First-principles data

Crystal & Case & Functional & Remark & Result \\
\hline
3-hexyne adsorbed on bare Cu(111) & coverage 0.67 per nm², intact & rev-vdW-DF2 & the same calculation in r2SCAN+rVV10 missed its lab check & adsorption energy (negative if bound) -1.52 eV \\
TiCl4 on unpassivated, bare Ta(110) & coverage 0.81 per nm², intact & RPA@PBEsol//r2SCAN+rVV10 & not checked against measurements & adsorption energy (negative if bound) -4.34 eV \\
MoOBr3 on Si-terminated tetragonal MoSi2(112) & - & RPBE//rev-vdW-DF2 & the same calculation in rev-vdW-DF2 missed its lab check; some starts fell apart, so it may be short-lived & adsorption energy E_ads (negative = bound) -1.96 eV; ΔE_form (ref. Mo(s), HBr(g), H2O(g), H2(g)) -2.88 eV \\
CH3C(NH)NH2 adsorbed on the Al/Co-terminated CoAl(110) surface & - & RPBE//rev-vdW-DF2 & the same calculation in rev-vdW-DF2 missed its lab check & adsorption energy E_ads (negative = bound) -0.54 eV; formation energy taking CH4(g), NH3(g) and H2(g) as reference states 2.65 eV \\
NH2 on unpassivated, bare Ni(111) & coverage 1.20 per nm², intact & rev-vdW-DF2 & the same calculation in r2SCAN+rVV10 missed its lab check & adsorption energy (negative if bound) -3.01 eV \\
SiH2/α-Al2O3(0001) (clean surface) & coverage 0.73 per nm², intact & RPBE-D3//r2SCAN+rVV10 & not checked against measurements; at best metastable, as a reacted form is lower in r2SCAN+rVV10 & adsorption energy (negative if bound) -2.24 eV \\
Al(N(CH3)2)(CH3)2 adsorbed on Al/Sc-terminated Al3Sc(111) & - & RPBE//rev-vdW-DF2 & the same calculation in rev-vdW-DF2 missed its lab check & adsorption energy E_ads (negative = bound) -0.40 eV; ΔE_form (ref. Al(s), CH4(g), NH3(g), H2(g)) 3.00 eV \\
CH3CH(CH3)CH3 adsorbed on the Al-terminated RuAl(100) surface & - & RPBE//rev-vdW-DF2 & the same calculation in rev-vdW-DF2 missed its lab check & adsorption energy E_ads (negative = bound) 0.13 eV; energy of formation from CH4(g) and H2(g) 2.50 eV \\
Hacac adsorbed on Si-terminated PtSi(011) (axes b < a < c) & Hacac: acetylacetone (enol) & optB88-vdW//rev-vdW-DF2 & the same calculation in rev-vdW-DF2 missed its lab check & adsorption energy E_ads (negative = bound) -2.07 eV; formation energy taking CH4(g), H2O(g) and H2(g) as reference states 3.16 eV \\
imidazole adsorbed on amorphous Si3N4 with 4.3 NH2 and 4.3 NH per nm² & coverage 0.86 per nm², intact & r2SCAN+rVV10 in VASP & not checked against measurements; one small patch, and a learned potential made the glass; the surface is metastable, as it has a lower form & adsorption energy (negative if bound) -0.99 eV \\
AlMe2Cl adsorbed on bare Si(111), with adatoms and rest atoms (2×2) & coverage 0.65 per nm², intact & RPBE-D3//r2SCAN+rVV10 & the same calculation in r2SCAN+rVV10 missed its lab check; partly dissociated, with a bond stretched by over 18%; counts from the monomer, though the vapour can be largely dimers; at best metastable, as a reacted form is lower in r2SCAN+rVV10 & adsorption energy (negative if bound) -1.31 eV \\
atomic O adsorbed on fluorinated bixbyite Y2O3(111), with 3.1 bridging F per nm² & coverage 0.52 per nm² & r2SCAN+rVV10 & not checked against measurements & adsorption energy (negative if bound) -2.99 eV; Ead referenced to 0.5 O2 -0.16 eV \\
ZnEt2 adsorbed on bare Ge(100), with buckled dimers (p(2×2)) & coverage 0.78 per nm², intact & ωB97M-V//r2SCAN+rVV10 & the same calculation in r2SCAN+rVV10 missed its lab check; at best metastable, as a reacted form is lower in r2SCAN+rVV10 & adsorption energy (negative if bound) -1.03 eV \\
SiCl2 adsorbed on Co/Si-terminated CoSi(100) precovered with 10.2 O per nm² & 1.17 nm² cell & optB88-vdW//rev-vdW-DF2 & the same calculation in rev-vdW-DF2 missed its lab check on clean surfaces; the surface itself rearranges; the layer rearranges into a lower form than its reference; the layer has a lower arrangement that the search missed; may include a further rebuilding of the surface & adsorption energy E_ads (negative = bound) -2.04 eV; E_ads − E_ads(clean surface), positive if weaker 0.25 eV \\
HfCl4 adsorbed on diamond(100)-(2×1), with one H on each dimer atom & coverage 0.99 per nm², intact & rev-vdW-DF2//r2SCAN+rVV10 & not checked against measurements & adsorption energy (negative if bound) -0.33 eV \\
F adatom on clean NiAl(110) & coverage 1.08 per nm² & vdW-DF2 & the same calculation in r2SCAN+rVV10 missed its lab check & adsorption energy (negative if bound) -4.86 eV; Ead referenced to 0.5 F2 -3.94 eV \\